Simulation summary

## AlBNP in P3m1, No. 156, +1% axial strain along [11-20] at fixed cross-section
HSE06@PBE results
calculated E<sub>g</sub>^dir: 2.092 eV